Computed values

A sheet of WMoTe4 (space group Pmn21) (1 layer) was studied in DFT-LDA (remark: doubtful: it includes the strain energy of another functional's geometry), where its cleavage energy equals 0.23 J/m². A sheet of Ge2WCrTe6 (space group R3) (1 layer) was studied in PBE+D3(BJ) (remark: doubtful), where its cleavage energy equals 0.61 J/m². Within PBE+D3(BJ), a sheet of Bi4InSbTe9 (space group Cm) (2 layers) is found to have a cleavage energy of 0.45 J/m². An ultrathin sheet of Sb₃GaSe₂Te₄ (space group No. 8) (2-layer-thick film) was studied in PBE+D3(BJ), where its cleavage energy equals 0.45 J/m². An ultrathin sheet of AlCuI₄ (space group No. 12) (3-layer-thick film) was studied in PBE+D3(BJ), where its cleavage energy equals 0.27 J/m². An ultrathin sheet of NbS₂ (space group No. 194) (2-layer-thick film) was studied in PBE+D3(BJ), where its cleavage energy equals 0.62 J/m². Within DFT-LDA, an ultrathin sheet of α-SnO (2-layer-thick film) is found to have a cleavage energy of 0.49 J/m². An ultrathin sheet of SnCuO₂ (space group No. 99) (3-layer-thick film) was studied in rev-vdW-DF2 (remark: doubtful), where its cleavage energy equals 0.34 J/m². A sheet of BiSbSe3 (space group R3m) (2 layers) was studied in PBE+D3(BJ), where its cleavage energy equals 0.42 J/m². Within PBE+D3(BJ), a sheet of 2H-SnS2 (space group P-3m1) (2 layers) is found to have a cleavage energy of 0.34 J/m². An ultrathin sheet of W₂S₃Te (space group No. 31) (1-layer) was studied in PET-OMAD-S+D3(BJ) (machine-learned potential), where its cleavage energy equals 0.92 J/m². An ultrathin sheet of epsilon-InSe (2-layer-thick film) was studied in PET-MAD-S 1.6+D3(BJ) (machine-learned potential), where its cleavage energy equals 0.29 J/m². Within PBE+D3(BJ), a sheet of GaS (space group P63mc) (3 layers) is found to have a cleavage energy of 0.30 J/m². An ultrathin sheet of 2H-LaBr₂ (2-layer-thick film) was studied in PBE+D3(BJ), where its cleavage energy equals 0.25 J/m². An ultrathin sheet of BeCl₂ (space group No. 164) (2-layer-thick film) was studied in PET-OMat-S+D3(BJ) (machine-learned potential), where its cleavage energy equals 0.23 J/m². An ultrathin sheet of MoWSe₂Te₂ (space group No. 31) (2-layer-thick film) was studied in PBE+D3(BJ), where its cleavage energy equals 0.50 J/m². An ultrathin sheet of CdCl₂ (space group No. 166) (2-layer-thick film) was studied in PBE+D3(BJ), where its cleavage energy equals 0.20 J/m². Within PBE+D3(BJ), an ultrathin sheet of InS (space group No. 194) (4-layer-thick film) is found to have a cleavage energy of 0.30 J/m². Within PET-OMAD-S+D3(BJ) (machine-learned potential), an ultrathin sheet of HfSSe (space group No. 10) (3-layer-thick film) is found to have a cleavage energy of 0.73 J/m². Within r2SCAN+rVV10, an ultrathin sheet of PbO (space group No. 129) (4-layer-thick film) is found to have a cleavage energy of 0.39 J/m². Within PET-OMAD-S+D3(BJ) (machine-learned potential), an ultrathin sheet of GaTlGe₂Te₂ (space group No. 160) (1-layer) is found to have a cleavage energy of 0.58 J/m². Within PBE+D3(BJ), an ultrathin sheet of FeS (space group No. 129) (5-layer-thick film) (remark: doubtful) is found to have a cleavage energy of 0.52 J/m². A sheet of beta-GaSe (space group P63/mmc) (2 layers) was studied in PET-MAD-S 1.6+D3(BJ) (machine-learned potential), where its cleavage energy equals 0.31 J/m². An ultrathin sheet of BiSb₃S₃Te₃ (space group No. 8) (2-layer-thick film) was studied in PBE+D3(BJ), where its cleavage energy equals 0.50 J/m².